First-principles data

rhombohedral VSb3S8 (R-3m), with the lattice vectors of VSb3Se8 by HSE06+D3(BJ) -> calculated band gap 0.0 eV
rhombohedral Zr2Ti2Ru3N7 (R3m), (0001)-plane biaxial strain: -1% by HSE06 -> calculated band gap 0.0 eV
monoclinic Pd2AlPb (P21/c) by PBEsol -> calculated band gap 0.0 eV
Tl2Sc2As2O (I4/mmm), on the lattice of K2Sc2As2O by HSE06 -> calculated band gap 0.0 eV
monoclinic CuAg5As2S8 (C2), at p = 1 GPa by HSE06 -> calculated band gap 1.6 eV
orthorhombic Ga5N2P2As (Imm2), +2% uniaxial deformation along [010] by WC -> calculated band gap 0.5 eV
C10H22 (P-1), at 0.5 GPa by mBJ -> calculated band gap 9.4 eV
hexagonal Ni6CuGe (P-6m2), +2% uniaxial deformation along [1-100] by PBEsol -> calculated band gap 0.0 eV
orthorhombic ZnHg3Te4 (Amm2), with the lattice vectors of CdHg3Te4 by HSE06 -> calculated band gap 0.2 eV
trigonal Ni2Au2In5Bi (P3m1) by HSE06 (remark: doubtful: it relaxed to a cell whose proportions differ from the given one's by over 8%) -> calculated band gap 0.0 eV
trigonal V2CrRuN4 (P3m1), -2.4% uniaxial deformation along [1-100] by LDA -> calculated band gap 0.0 eV
monoclinic K4NiPdS4 (C2/m), (001)-plane biaxial strain: -1.2% by TM -> calculated band gap 0.9 eV
Cd3ZnS2Te2 (R3m), +1% biaxial strain in the (0001) plane by HSE06 -> calculated band gap 1.0 eV
orthorhombic Sn2Ge5Si (Pmm2) by HSE06 -> calculated band gap 0.3 eV
Al3Mo13 (Amm2) by HSE06 -> calculated band gap 0.0 eV
KAlTe2 (C2/c) by SCAN+rVV10 -> calculated band gap 2.5 eV
VPt3 (Pm-3m) by vdW-DF-cx -> calculated band gap 0.0 eV
orthorhombic Fe3PtNi4 (Pmmm) by WC -> calculated band gap 0.0 eV
monoclinic Rb6GaBAs4 (C2), with the lattice vectors of Cs6GaBAs4 by vdW-DF-C09 -> calculated band gap 0.7 eV
monoclinic Y2TaNbO8 (P2), with the lattice vectors of In2TaNbO8 by HSE06 -> calculated band gap 5.3 eV
rhombohedral Pb7Se5Te2 (R3m) by HSE06 -> calculated band gap 1.1 eV
tetragonal Ba2HgSe2F2 (P-4m2) by HSE06 -> calculated band gap 2.1 eV
tetragonal FePdCu2 (I-4m2), ↑↑↓ spin order by r2SCAN -> calculated band gap 0.0 eV
BeTiIrGa (F-43m) by LDA -> calculated band gap 0.8 eV
hexagonal YPt3B2 (P6/mmm) by HSE06 -> calculated band gap 0.0 eV
tetragonal LaAgSbF (P4/nmm), -2% uniaxial deformation along [001] by HSEsol (remark: doubtful: the gap is so narrow that the bands may be crossed or inverted) -> calculated band gap 0.1 eV
Pb3In2Zn2P4 (P-3m1), on the lattice of Pb3Ag2Zn2P4 by BLYP -> calculated band gap 0.0 eV
rhombohedral Mg3Be4STe6 (R3m) by r2SCAN -> calculated band gap 2.2 eV
tetragonal Ba6Bi3N2 (I4/mmm), +2% [110] uniaxial strain, lateral dimensions fixed by PBEsol -> calculated band gap 0.0 eV
Ta2In2O2BrCl7 (P1) by HSE06 -> calculated band gap 2.0 eV
SnSiO4 (P312), P312 order with 88% unlike pairs by HSE06 -> calculated band gap 5.0 eV
monoclinic Co2Ir3NiAl6 (Pm), with the lattice vectors of Co2Cu3NiAl6 by PBEsol -> calculated band gap 0.0 eV